Simulation summary

r2SCAN meta-GGA predicts that NaMoF4 (I41md) has a density ρ of 3.91 g/cc, a decomposition energy ΔE_d (compound minus competing phases) of 10 meV atom⁻¹ and a cohesive energy per atom of 4.45 eV/atom. r2SCAN meta-GGA gives CaMn6Ga4Sn2 (Amm2) a density ρ of 6.59 g/cc, a decomposition energy ΔE_d (compound minus competing phases) of 58 meV atom⁻¹, a cohesive energy per atom of 3.25 eV/atom and a density of states at the Fermi energy of 0.42 per eV per atom. DFT (PBE) gives V2Ir7 (Cmmm) a density ρ of 18.89 g/cc, a decomposition energy ΔE_d (compound minus competing phases) of 17 meV atom⁻¹, a cohesive energy per atom of 7.34 eV/atom and a density of states at the Fermi energy of 0.59 per eV per atom. r2SCAN+U predicts that TlMn3O6 (Cm) has a density ρ of 5.29 g/cc.